Computed values

[a test of r²SCAN's magnetic order (no splitting calculated)] double perovskite La2MgRuO6: average altermagnetic splitting ⟨ΔE⟩ from HSE06 = 0.000 eV
[a test of r²SCAN+U's magnetic order (no splitting calculated)] Li2FeSiO4 (lithium iron orthosilicate) (space group Pmn2_1, No. 31): average altermagnetic splitting ⟨ΔE⟩ from HSE06 = 0.000 eV
[a test of r²SCAN's magnetic order (no splitting calculated)] LiOsF6 (space group R-3, No. 148): average altermagnetic splitting ⟨ΔE⟩ from HSE06 = 0.000 eV
[a study of an altermagnet's splitting in HSE06 (with r²SCAN's k-mesh correction)] CoF3 (cobalt(III) fluoride) (space group C222_1, No. 20): average altermagnetic splitting ⟨ΔE⟩ from HSE06 = 0.045 eV
[a test of r²SCAN+U's magnetic order (no splitting calculated)] ilmenite-type cobalt metatitanate: average altermagnetic splitting ⟨ΔE⟩ from HSE06 = 0.000 eV
[a test of r²SCAN's magnetic order (no splitting calculated)] CuCrO(AsO4) (space group C2/c, No. 15): average altermagnetic splitting ⟨ΔE⟩ from HSE06 = 0.000 eV
[a test of r²SCAN+U+rVV10's magnetic order (no splitting calculated)] MnCrBr4 (space group P2_12_12, No. 18): average altermagnetic splitting ⟨ΔE⟩ from HSE06 = 0.000 eV
[a test of r²SCAN+U's magnetic order (no splitting calculated)] VSbO4 (space group I41md): average altermagnetic splitting ⟨ΔE⟩ from HSE06 = 0.000 eV
[a test of r²SCAN+U+rVV10's magnetic order (no splitting calculated)] MnGeO4 (space group I4_1md, No. 109): average altermagnetic splitting ⟨ΔE⟩ from HSE06 = 0.000 eV
[a test of r²SCAN+U's magnetic order (no splitting calculated)] NiNbO3F (space group Cc): average altermagnetic splitting ⟨ΔE⟩ from HSE06 = 0.000 eV
[a study of an altermagnet's splitting in HSE06 (with r²SCAN+rVV10's k-mesh correction)] CoCl2 (cobalt dichloride) (space group Pnnm, No. 58) (remark: from a coarse k-mesh): average altermagnetic splitting ⟨ΔE⟩ from HSE06 = 0.053 eV
[a test of r²SCAN+rVV10's magnetic order (no splitting calculated)] Gd3CTeBr2 (space group I4122): average altermagnetic splitting ⟨ΔE⟩ from HSE06 = 0.000 eV
[a study of an altermagnet's splitting in HSE06 (with r²SCAN+U's k-mesh correction)] B8 manganese monoxide (remark: from a coarse k-mesh): average altermagnetic splitting ⟨ΔE⟩ from HSE06 = 0.103 eV
[a test of r²SCAN+U's magnetic order (no splitting calculated)] VPO4·H2O (space group C2/c, No. 15): average altermagnetic splitting ⟨ΔE⟩ from HSE06 = 0.000 eV
[a test of r²SCAN+U+rVV10's magnetic order (no splitting calculated)] NaTiCl3 (space group Pnma, No. 62): average altermagnetic splitting ⟨ΔE⟩ from HSE06 = 0.000 eV
[a study of an altermagnet's splitting in HSE06 (with r²SCAN's k-mesh correction)] GeRuO4 (space group I4_1md, No. 109) (remark: from a coarse k-mesh): average altermagnetic splitting ⟨ΔE⟩ from HSE06 = 0.096 eV
[a study of an altermagnet's splitting in HSE06 (with r²SCAN+U's k-mesh correction)] MnO(SeO4) (space group C2/c, No. 15) (remark: from a coarse k-mesh): average altermagnetic splitting ⟨ΔE⟩ from HSE06 = 0.057 eV
[a test of r²SCAN+U's magnetic order (no splitting calculated)] RbFeF4 (rubidium iron tetrafluoride) (space group P4/mmm, No. 123): average altermagnetic splitting ⟨ΔE⟩ from HSE06 = 0.000 eV
[a study of an altermagnet's splitting in HSE06 (with r²SCAN+U's k-mesh correction)] perovskite CdVO3 (space group Pnma) (remark: from a coarse k-mesh): average altermagnetic splitting ⟨ΔE⟩ from HSE06 = 0.026 eV
[a test of r²SCAN+U's magnetic order (no splitting calculated)] MnCrCl4 (space group Fdd2, No. 43): average altermagnetic splitting ⟨ΔE⟩ from HSE06 = 0.000 eV
[a test of r²SCAN+U+rVV10's magnetic order (no splitting calculated)] RbVBr3 (space group P6_3/mmc, No. 194): average altermagnetic splitting ⟨ΔE⟩ from HSE06 = 0.000 eV
[a study of an altermagnet's splitting in HSE06 (with r²SCAN's k-mesh correction)] La2Cu2O5 (space group P2/c, No. 13): average altermagnetic splitting ⟨ΔE⟩ from HSE06 = 0.113 eV
[a test of r²SCAN+U's magnetic order (no splitting calculated)] Cs2AgFeCl6 (space group Fm-3m): average altermagnetic splitting ⟨ΔE⟩ from HSE06 = 0.000 eV
[a study of an altermagnet's splitting in HSE06 (with r²SCAN+U's k-mesh correction)] FeScO2(OH)2 (space group Cc, No. 9): average altermagnetic splitting ⟨ΔE⟩ from HSE06 = 0.058 eV
[a test of r²SCAN's magnetic order (no splitting calculated)] RbCuFeF6 (space group P1, No. 1): average altermagnetic splitting ⟨ΔE⟩ from HSE06 = 0.000 eV
[a study of an altermagnet's splitting in HSE06 (with r²SCAN+U+rVV10's k-mesh correction)] MnCl2 (manganese dichloride) (space group Pbcn, No. 60): average altermagnetic splitting ⟨ΔE⟩ from HSE06 = 0.057 eV
[a study of an altermagnet's splitting in HSE06 (with r²SCAN's k-mesh correction)] LiAgCoF6 (space group P42nm) (remark: from a coarse k-mesh): average altermagnetic splitting ⟨ΔE⟩ from HSE06 = 0.050 eV
[a test of r²SCAN+rVV10's magnetic order (no splitting calculated)] K5CoO2Se (space group P4/mmm): average altermagnetic splitting ⟨ΔE⟩ from HSE06 = 0.000 eV
[a test of r²SCAN+U+rVV10's magnetic order (no splitting calculated)] Cs3MgMn2Cl9 (space group R3m, No. 160): average altermagnetic splitting ⟨ΔE⟩ from HSE06 = 0.000 eV
[a study of an altermagnet's splitting in HSE06 (with r²SCAN+U's k-mesh correction)] NiCl2 (nickel dichloride) (space group Pnnm, No. 58) (remark: from a coarse k-mesh): average altermagnetic splitting ⟨ΔE⟩ from HSE06 = 0.057 eV
[a study of an altermagnet's splitting in HSE06 (with r²SCAN+U's k-mesh correction)] MnSbO2(OH) (space group Cc) (remark: from a coarse k-mesh): average altermagnetic splitting ⟨ΔE⟩ from HSE06 = 0.043 eV
[a test of r²SCAN+rVV10's magnetic order (no splitting calculated)] BaAgF4 (space group I4/mcm): average altermagnetic splitting ⟨ΔE⟩ from HSE06 = 0.000 eV